Computed values

crystal	space group	method	formation energy per atom [eV atom⁻¹]	measured
cubic Laves phase Zn2Hf	-	HSE06 hybrid DFT	-0.23	-
CoB	Pnma	HSE06 hybrid DFT	-0.03	-
zincblende HgSe	F-43m	vdW-DF-cx	-0.13	formation enthalpy -10.4 kcal/mol, or -0.225 eV/atom (298 K)
DyVO4	I41/amd	revPBE+D3	-2.94	-